LAK ΔSCF on r2SCAN geometries run on non-crystalline In-Zn oxide of metal composition In:Zn = 1:2, O atom (of a hydroxyl; neighbours In at 2.17 Å (which has 5 O), In at 2.33 Å (6 O), In at 2.34 Å (5 O); H at 0.970 Å; 0.97 Å from the defect) at interstitial H (charge +1; as a hydroxyl; nearest metals In at 2.5 Å, In at 2.5 Å, In at 2.6 Å, In at 2.7 Å and In at 3.5 Å) (remark: a learned potential made the glass; includes a lasting rearrangement of the glass; without the cell's charged background, about 0.2 eV higher per unit of positive charge) finished: core-level O 1s binding-energy shift (relative to its element's mean in the defect-free film) = 1.97 eV
HSE06 ΔSCF on HSE06+D3(BJ) geometries run on amorphous HfO2 on single-layer WSe2, O atom (bonded to 2 Hf at 1.96 to 2.00 Å with an angle of 107°; 3.9 Å from the defect's centre; 0.8 Å into the amorphous HfO2 from the interface) at a Se vacancy with added 2 H (charge 0; 2.0 Å into the monolayer WSe2 from the interface) in a stack (remark: atoms' shifts narrowly missed their lab check; one small model of the interface) finished: core-level O 1s binding-energy shift (relative to the mean line inside the amorphous HfO2 without the defect) = -0.66 eV
r2SCAN ΔSCF on HSE06+D3(BJ) geometries run on amorphous Al2O3 on single-layer MoS2, O atom (bonded to 1 S at 1.51 Å and 1 Al at 1.94 Å with an angle of 146°; 0.0 Å from the defect's centre; 0.1 Å into the amorphous Al2O3 from the interface) at an O dangling bond (backed by two Al) (charge +1; 0.1 Å into the amorphous Al2O3 from the interface) in a stack (remark: atoms' shifts narrowly missed their lab check; one small model of the interface; includes a wider rearrangement of the stack; atoms move off their sites; the defect has rebonded away from its first site) finished: core-level O 1s binding-energy shift (relative to the mean line inside the amorphous Al2O3 without the defect) = 1.12 eV
HSE06 ΔSCF on r2SCAN geometries run on non-crystalline Ga-Zn oxide of metal composition Ga:Zn = 5:1, O atom (of a hydroxyl; neighbours Ga at 1.93 Å (which has 4 O), Zn at 2.18 Å (3 O), Ga at 2.23 Å (5 O); H at 1.008 Å; 1.01 Å from the defect) at interstitial H (charge -1; as a hydroxyl; nearest metals Ga at 2.4 Å, Ga at 2.6 Å, Zn at 2.6 Å, Ga at 2.7 Å and Zn at 2.9 Å) (remark: a learned potential made the glass; metals trap two of the electrons; includes a lasting rearrangement of the glass; without the cell's charged background, about 0.2 eV higher per unit of positive charge) finished: core-level O 1s binding-energy shift (relative to its element's mean in the defect-free film) = 1.46 eV
HSE06 ΔSCF on r2SCAN geometries run on a-InGaZnO (In:Ga:Zn = 1:3:6), O atom (neighbours Ga at 1.81 Å (which has 4 O), Zn at 1.92 Å (4 O), Zn at 1.97 Å (4 O)), defect-free, quenched sample 8 (remark: not checked against measurements; a learned potential made the glass) finished: core-level O 1s binding-energy shift (relative to its element's mean in the defect-free film) = -0.14 eV
PBEsol ΔSCF on HSE06 geometries run on SiO2 on the polar faces of GaN, O atom (bonded to 2 Si at 1.56 to 1.66 Å with an angle of 168°; 2.4 Å from the defect's centre; 3.2 Å into the amorphous SiO2 from the interface at the Ga face (0001) of GaN) at an O vacancy (charge +2; 2.5 Å into the amorphous SiO2 from the interface at the Ga face (0001) of GaN) in a stack (remark: atoms' shifts narrowly missed their lab check; one small model of the interface; a bond of the stack has broken; this charge may be bound only by the small cell) finished: core-level O 1s binding-energy shift (relative to the same atom without the defect) = 2.18 eV, initial-state part of the O 1s shift (relative to the same atom without the defect) = 2.29 eV, final-state (screening) part of the O 1s shift (relative to the same atom without the defect) = -0.11 eV
PBEsol ΔSCF on HSE06 geometries run on amorphous Al2O3/amorphous InGaZn4O7 heterostructure, O atom (bonded to 3 Al at 1.78 to 1.85 Å; 5.7 Å from the defect's centre; 2.4 Å into the amorphous Al2O3 from the interface) at interstitial O (charge -2; 0.3 Å into the amorphous Al2O3 from the interface) in a stack (remark: atoms' shifts narrowly missed their lab check; one small model of the interface; includes a wider rearrangement of the stack; atoms move off their sites) finished: core-level O 1s binding-energy shift (relative to the mean line inside the amorphous Al2O3 without the defect) = -0.68 eV, initial-state part of the O 1s shift (relative to the mean line inside the amorphous Al2O3 without the defect) = -0.73 eV, final-state (screening) part of the O 1s shift (relative to the mean line inside the amorphous Al2O3 without the defect) = 0.05 eV
r2SCAN ΔSCF run on non-crystalline Ga-Zn oxide of metal composition Ga:Zn = 1:2, O atom (neighbours Ga at 1.89 Å (which has 5 O), Ga at 1.93 Å (5 O), Zn at 1.95 Å (4 O), Zn at 2.38 Å (4 O); 3.98 Å from the defect) at an O vacancy holding two H (charge 0; as two H on metals; the missing O was bonded to 2 Ga and 1 Zn; nearest metals Zn at 1.7 Å, Ga at 2.3 Å, Ga at 2.3 Å, Zn at 3.4 Å and Ga at 3.4 Å) (remark: not checked against measurements; a learned potential made the glass) finished: core-level O 1s binding-energy shift (relative to its element's mean in the defect-free film) = 0.14 eV
PBEsol ΔSCF on HSE06 geometries run on m-phase HfO2(001) on an amorphous SiO2 layer, O atom (bonded to 2 Si at 1.62 to 1.65 Å with an angle of 132°; 2.6 Å from the defect's centre; 6.3 Å into the amorphous SiO2 from the interface) at an O vacancy (charge 0; 4.9 Å into the amorphous SiO2 from the interface) in a stack (remark: atoms' shifts narrowly missed their lab check; one small model of the interface; includes this model's interface dipole) finished: core-level O 1s binding-energy shift (relative to the mean line inside the monoclinic HfO2 without the defect) = 1.55 eV, initial-state part of the O 1s shift (relative to the mean line inside the monoclinic HfO2 without the defect) = 0.11 eV, final-state (screening) part of the O 1s shift (relative to the mean line inside the monoclinic HfO2 without the defect) = 1.44 eV
LAK ΔSCF on r2SCAN geometries run on a-InGaZnO (In:Ga:Zn = 2:3:1), O atom (of a hydroxyl; neighbours Zn at 1.97 Å (which has 4 O), In at 2.14 Å (5 O), In at 2.55 Å (6 O); H at 0.974 Å; 0.97 Å from the defect) at interstitial H (charge +1; as a hydroxyl; nearest metals Zn at 2.3 Å, Ga at 2.6 Å, In at 2.6 Å, In at 2.7 Å and Ga at 2.9 Å) (remark: a learned potential made the glass; without the cell's charged background, about 0.2 eV higher per unit of positive charge) finished: core-level O 1s binding-energy shift (relative to its element's mean in the defect-free film) = 1.63 eV
HSE06 ΔSCF on r2SCAN geometries run on non-crystalline In-Ga oxide of metal composition In:Ga = 3:1, O atom (neighbours In at 2.03 Å (which has 4 O), In at 2.10 Å (6 O), In at 2.20 Å (5 O); 2.63 Å from the defect) at an O vacancy holding two H (charge 0; as two H on metals; the missing O was bonded to 3 In and 1 Ga; nearest metals Ga at 2.1 Å, In at 2.2 Å, In at 2.2 Å, In at 2.3 Å and In at 3.6 Å) (remark: not checked against measurements; a learned potential made the glass) finished: core-level O 1s binding-energy shift (relative to its element's mean in the defect-free film) = -0.61 eV
LAK ΔSCF on r2SCAN geometries run on a-Ga2O3, O atom (neighbours Ga at 1.79 Å (which has 4 O), Ga at 1.87 Å (5 O), Ga at 1.99 Å (6 O)), defect-free, quenched sample 6 (remark: not checked against measurements; a learned potential made the glass) finished: core-level O 1s binding-energy shift (relative to its element's mean in the defect-free film) = -0.09 eV
LAK ΔSCF on r2SCAN geometries run on a-InGaZnO (In:Ga:Zn = 3:1:1), O atom (neighbours Ga at 1.84 Å (which has 4 O), In at 2.12 Å (5 O), In at 2.13 Å (6 O), In at 2.47 Å (6 O); 2.4 Å from the defect) at an O vacancy holding one H (charge +1; as H on metal; the missing O was bonded to 3 In; nearest metals In at 2.0 Å, In at 2.1 Å, In at 2.3 Å, Zn at 2.8 Å and Ga at 3.3 Å) (remark: not checked against measurements; a learned potential made the glass; includes a lasting rearrangement of the glass; without the cell's charged background, about 0.2 eV higher per unit of positive charge) finished: core-level O 1s binding-energy shift (relative to its element's mean in the defect-free film) = 0.46 eV
PBEsol ΔSCF on r2SCAN+rVV10 geometries run on InAs(110) (clean surface), O atom (in OH; bonded to H, and to In of the surface) of the adsorbed product of the step H2O → OH* + H* (H2O dissociates at a bond to H), coverage 0.64 per nm² (remark: not checked against measurements; the product may have lower forms) finished: core-level O 1s binding-energy shift (relative to O bonded to 2 H in gaseous H2O) = -5.36 eV
r2SCAN ΔSCF on HSE06 geometries run on HfO2/SiO2/strained-Si0.5Ge0.5(001) stack (Si in-plane lattice parameter), O atom (bonded to 2 Si at 1.65 to 1.66 Å with an angle of 160°; 2.8 Å from the defect's centre; 2.4 Å into the amorphous SiO2 from the Si0.5Ge0.5/SiO2 interface at the channel's upper face) at a Si dangling bond (backed by one Ge, one O and one Si) with added OH (charge 0; 0.2 Å into the amorphous SiO2 from the Si0.5Ge0.5/SiO2 interface at the channel's upper face) in a stack (remark: atoms' shifts narrowly missed their lab check; one small model of the interface; the alloy is an ordered stand-in) finished: core-level O 1s binding-energy shift (relative to the mean line inside the amorphous SiO2 on the channel's upper face without the defect) = 0.28 eV
HSE06 ΔSCF on r2SCAN+rVV10 geometries run on Si(100)-(2×1), with one Cl on each dimer atom, O atom (in C4H12O4Ti; bonded to C and Ti; O-C 1.40 Å, O-Ti 1.81 Å; one of 2 alike) of reacted Ti(OMe)4 (turned into C4H12ClO4Ti (with Cl from the slab, on Si)), coverage 0.85 per nm² (remark: not checked against measurements; other products may be lower) finished: core-level O 1s binding-energy shift (relative to O bonded to C and Ti in gaseous Ti(OMe)4) = -0.42 eV